Calculated properties

With DFT (LDA), we obtain for Ir₃LaB in Pm3̄m an electronic density of states near the Fermi level (within about 0.2 eV) of 0.538 states/eV per atom.
With DFT-r2SCAN, we obtain for OsBa₂P₂ in I4/mmm (under an applied pressure of 2 GPa) a volumetric change of -4.782 %.
With DFT-PBEsol, we obtain for Co₆V₅Si in Cmmm a volume per atom of 12 Å^3/atom.
Calculations on Al₃Ni₃MoNb in Pmm2 with DFT-r2SCAN yield a volume per atom of 13 Å^3/atom.
With rVV10, we obtain for C₆H₁₆ClIN₂Zn in C2/c (under an applied pressure of 1 GPa) a frequency of the lowest Γ-point optical mode (negative values denote imaginary frequencies) of 24.29 cm-1.
Calculations on WAs in Cmcm (-3% biaxial strain in the (001) plane) with DFT-r2SCAN yield a distance from arsenic to the furthest atom in its first coordination sphere of 2.885 Å and a strain perpendicular to the (001) plane of 3.783 %.
With DFT-r2SCAN, we obtain for Sr2Ni6Sn in C2/m (+1% uniaxial strain along [100]) a volume per atom of 17 Å^3/atom.
With DFT-r2SCAN, we obtain for vanadium(IV) oxide(R) (+2.25% shear, axes [110] and [001]) a magnetic moment per atom of 0.3 μB/atom.
With rSCAN, we obtain for SrPb3 in R-3m an electronic density of states near the Fermi level (within about 0.4 eV) of 0.472 states/eV per atom.
Calculations on C₁₂H₈N₂Se₄ in P1̄ with HSE06+D3(BJ) yield a formation enthalpy of 0.2 eV atom⁻¹.
With DFT-r2SCAN, we obtain for MgSnO3 in R32 a conduction-band effective mass of 0.29 m_0.
Calculations on Ru₆AgRh in P2/m with DFT-r2SCAN yield an electronic density of states near the Fermi level (within about 0.2 eV) of 1.031 states/eV per atom, a G_VRH of 148.9 GPa, an E_VRH of 378.4 GPa, a Poisson's ratio νH in the Hill approximation of 0.270, an aggregate compressional wave velocity VP of 6.244 km/s and an aggregate shear-wave velocity VS of 3.503 km/s.